Computed values

With r2SCAN meta-GGA, we obtain for wurtzite Al0.75Sc0.25N doped with O (12.5% of anion sites), charge-compensated by cation vacancies (4.17% of cation sites) (stress-free, one quasi-random Al34Sc12N42O6 cell, single domain) (remark: not checked against measurements) a 33 component of the piezoelectric stress tensor e of 1.94 C/m², a 31 component of the piezoelectric stress tensor e of -0.57 C/m², a 15 component of the piezoelectric stress tensor e of -0.23 C/m² and a piezoelectric stress constant e31,f of a clamped thin film of -1.50 C/m².

With r2SCAN+rVV10//rev-vdW-DF2, we obtain for the reaction SiH4* → SiH3* + H* on Si-terminated NbSi2(10-12) (remark: the same calculation in rev-vdW-DF2 missed its lab check) a forward activation barrier from the adsorbed reactant of 0.04 eV and an energy of the activated complex relative to the reactant in the gas phase of -0.87 eV.

Calculations on the reaction MoOBr2* → MoBr2* + O* on Mo/N-terminated β-Mo2N(001) with harmonic transition-state theory on RPBE//rev-vdW-DF2 yield a log10 of the rate constant of the forward reaction in s⁻¹ at 200 °C of 4.7, a log10 of the rate constant of the forward reaction in s⁻¹ at 300 °C of 6.1, a log10 of the rate constant of the forward reaction in s⁻¹ at 400 °C of 7.1 and a log10 of the backward rate constant in site⁻¹ s⁻¹ at 300 °C and unit coverages of 8.8.

With ωB97X-D3(BJ), we obtain for gaseous Mo(NtBu)(NH2)2 (name: diamido(tert-butylimido)molybdenum) (remark: a ground state's spin is unsure) a Hirshfeld atomic charge of Mo of 0.46 e, a net Hirshfeld charge on the t-butylimido ligand of -0.18 e and a q_Hirshfeld per amido ligand of -0.14 e.

Calculations on a free-standing (110) slab of tetragonal (P42/nmc) ZrO2 with 5 cation layers (indexed on a 3.6 × 3.6 × 5.2 Å cell, bare, held to its symmetry) with one-shot HSE06 on r2SCAN+rVV10 orbitals and geometries (remark: not checked against measurements; keeps its phase only while its symmetry is held; the k-mesh can miss a band edge) yield a two-surface average ionization energy (IE) of 8.16 eV, an electron affinity averaged over both surfaces of 3.39 eV and a computed electronic band gap (counting any surface states) of 4.78 eV.

With HISS, we obtain for nitrogen incorporated in place of oxygen in a low-density amorphous InGaZnO4 network (mass density 5.53 g/cm³) (at an O site originally bonded to Zn at 1.98 Å, In at 2.15 Å, In at 2.40 Å, In at 2.40 Å) (remark: a learned potential made the glass; not checked against measurements, and a related check on crystals missed; one site in one model) a ΔE_rxn of O vacancy filling (½N2 reference, charge 0 → -1, E_F = E_C, negative when favored) of 1.23 eV and a ΔE_rxn of O vacancy filling (½N2 reference, charge +2 → -1, E_F = E_C, negative when favored) of 0.63 eV.

With r2SCAN + T-matrix and Boltzmann transport, we obtain for Er_Mg in magnesium monoxide (MgO) (Fm-3m, #225) (charge +1, no free-carrier scattering, 1e20 defects/cm³) (remark: this method missed its lab check on dopants that give free carriers; the defect's scattering is probably a little low) an average phonon-defect relaxation rate 1/τ at 2 THz, force-constant change only of 0.11 ns⁻¹, an average phonon-defect relaxation rate 1/τ at 3 THz, force-constant change only of 0.60 ns⁻¹, an average phonon-defect relaxation rate 1/τ at 4 THz, force-constant change only of 2.3 ns⁻¹, an average phonon-defect relaxation rate 1/τ at 6 THz, force-constant change only of 13 ns⁻¹, an average phonon-defect relaxation rate 1/τ at 8 THz, force-constant change only of 65 ns⁻¹ and an average phonon-defect relaxation rate 1/τ at 12 THz, force-constant change only of 170 ns⁻¹.

With B2GP-PLYP-D3(BJ)//ωB97X-D3(BJ), we obtain for the gas-phase dissociative ionization e⁻ + AlMe(PH3) → AlMe + PH3⁺ + 2 e⁻ (remark: not checked against measurements) a thermochemical onset at 0 K of 9.81 eV.

With ωB97M-V//ωB97X-D3(BJ), we obtain for the reaction CHClBr⁺(g) → CHCl(g) + Br⁺(g) (remark: not checked against measurements; a ground state's spin is unsure) a reaction energy for dissociation at 0 K of 6.45 eV.

Calculations on one Sn atom on a perfect hexagonal SiO2 bilayer sheet without a substrate (where it lands, in a periodic sheet of 84 atoms) with r2SCAN+rVV10 yield an ε_HOMO relative to E_vac on the atom's side of -4.16 eV and a LUMO energy relative to the vacuum level on the atom's side of -3.09 eV.

Calculations on polar Pca2₁ ZrO2 containing Bi on 18.8% of cation sites together with compensating O-site vacancies on 4.69% of O sites (stress-free, one quasi-random Zr26Bi6O61 cell, single domain, axis 1 the long one and 3 along the polarization as counted from fluorite) with r2SCAN+rVV10 (remark: not checked against measurements; a more distorted form of the stress-free polar phase is lower) yield an elastic stiffness C11 of 274 GPa, an elastic stiffness C22 of 270 GPa, an elastic stiffness C33 of 301 GPa, an elastic stiffness C23 of 108 GPa, an elastic stiffness C13 of 86 GPa and an elastic stiffness C12 of 100 GPa.

With r2SCAN+rVV10, we obtain for the etch step (*O)3Si(OH) + HF(g) + HF(g) → (*O)2SiF(OH) + *OH + HF(g) (HF breaking the Si-O back bond, with a second HF as the proton's relay) on a-SiO2 with 4.1 OH/nm² (at a site where one Si atom starts bonded to O at 1.59, O at 1.61, O at 1.64, O at 1.65 Å, 1.45 nm² cell) (remark: one patch of a glass that a learned potential made; one site of one small amorphous model; the saddle covers only part of the step; the surface is metastable, as it has a lower form) an interatomic Si-F distance in the activated complex (bond made by the reaction) of 2.03 Å, an interatomic F-H distance in the activated complex (bond made by the reaction) of 1.14 Å, an interatomic O-H distance in the activated complex (bond made by the reaction) of 1.17 Å, a r‡(F-H), shorter of two cleaved bonds of 1.14 Å, a F-H distance at the transition state, a bond that the reaction breaks, longer of two of 1.18 Å and a silicon-oxygen distance in the transition-state geometry, for the bond that breaks of 1.72 Å.